Simulation summary

PBEsol run on MgYAlGe2 [P3m1] finished: computed band gap = 0.00 eV
r2SCAN run on Hf8Al(001) [I4/mmm], t_film = 8.5 Å finished: surface energy = 1.84 J/m2
PET-OMat-S (machine-learned potential) run on Sr2PtH4 [I4/mmm], Ag substituting for Pt, 1 in 5 finished: ΔE_sub = 1.22 eV
r2SCAN run on MoSiC2 [R3m], neutral point defect V_Si, 28-atom simulation cell (remark: doubtful: the average over energy may be far from the value at the Fermi level itself, and can even change the other way) finished: density of electronic states g(E) within roughly 0.4 eV on either side of the Fermi level = 0.368 states/eV per atom
SCAN run on LaBiO3 [R-3] finished: computed direct gap E_g,dir = 3.082 eV
LDA run on LaSi (lanthanum monosilicide) [P21/m] finished: density of electronic states g(E) within roughly 0.4 eV on either side of the Fermi level = 0.844 states/eV per atom
r2SCAN run on La3Rh9P2 [P-3m1], neutral point defect V_La (site 2 of 2), 28-atom simulation cell finished: density of electronic states g(E) within roughly 0.4 eV on either side of the Fermi level = 0.769 states/eV per atom
rev-vdW-DF2 run on GeSb2Se4 [R3m], neutral point defect Se_i, 28 atoms per supercell, pure elements as reference finished: formation enthalpy = 1.62 eV
OFR2 run on Ti2Ru [P4/mmm] finished: density of electronic states g(E) within roughly 0.4 eV on either side of the Fermi level = 0.822 states/eV per atom
r2SCAN run on 4Hb-tantalum(IV) sulfide [P63/mmc], point defect Sb_Ta (site 1 of 2), 1-in-12 replacement (remark: doubtful: it includes the strain energy of another functional's geometry) finished: ΔE_sub = 4.25 eV
HSE06 run on Cs2Ge3Te5 [C2/m], point defect Ba_Cs, 1-in-6 replacement finished: ΔE_sub = -1.34 eV
HISS run on RhTeBr [R3m] finished: CBM effective mass = 0.51 m_0
PBEsol run on Mg2ZnCdS4 [Cm] finished: hole conductivity effective mass (directional harmonic mean) = 0.545 m_0, Voigt–Reuss–Hill shear modulus = 20.60 GPa, Young's modulus E in the Hill approximation = 55.75 GPa, highest Γ-point phonon frequency of the simulation cell = 356.6 cm-1, ν_VRH = 0.353, longitudinal sound speed in the polycrystalline material = 5.229 km/s
PBEsol run on Zr2Ti2VN5 [R3m], point defect C_N (next to 3 V and 3 Zr), 1-in-20 replacement finished: a = 3.068 Å, c-axis length = 37.37 Å, average bond length at the dopant site (6 nearest neighbors) = 2.114 Å, change in cell volume per atom = 0.421 %
r2SCAN run on NiCu5(10-10) [P-3m1], t_film = 8.7 Å finished: density of electronic states g(E) within roughly 0.2 eV on either side of the Fermi level = 0.480 states/eV per atom, near-E_F spin polarization = -30.73 %, highest spin moment of any atom = 0.572 Bohr magnetons
PBEsol0+SOC run on RbTlIn2I2Cl2 [P2/m] finished: bulk modulus K = 17 GPa
mBEEF run on Ag2Zn2TeO6(010) [C2/m], t_film = 9.2 Å finished: EA = 4.12 eV
PBEsol run on MgHfAs2, (11-20) film, thickness t ≈ 8 Å (ordered-cell indices), Bi substitution at the outermost As sites finished: WF = 4.24 eV
SevenNet-0+D3(BJ) (machine-learned potential) run on Si6CGe5 [C222], neutral point defect Ge_i, 24 atoms per supercell, pure elements as reference finished: formation enthalpy = 1.80 eV
PBEsol run on delafossite ScCuO2 [R-3m], point defect As_O, 3.85% As-doped finished: average distance from the dopant site to its nearest neighbor = 2.223 Å, change in cell volume per atom = 1.028 %
r2SCAN run on Ga4AlP2Sb3 [R3m], point defect Zn_Ga (site 3 of 4), 1-in-16 replacement finished: a = 4.138 Å, c-axis length = 51.20 Å, average bond length at the dopant site (4 nearest neighbors) = 2.512 Å, change in cell volume per atom = -0.489 %
rVV10 run on Mo2VSnS8 [Imm2] finished: V/N = 19.6 Å3/atom
r²SCAN+SOC run on HfTi2C2(11-20) [R-3m], t_film = 6.3 Å finished: density of electronic states g(E) within roughly 0.2 eV on either side of the Fermi level = 0.771 states/eV per atom
PBEsol run on Zr5Co2Ga [I4/mcm], Pb substituting for Ga, 1 in 4 finished: ΔE_sub = 0.67 eV